Calculated properties

Calculations on monoclinic Al4PAsSb2 (Cm) with MACE-MPA-0 (machine-learned potential) yield a bulk modulus of 64 GPa.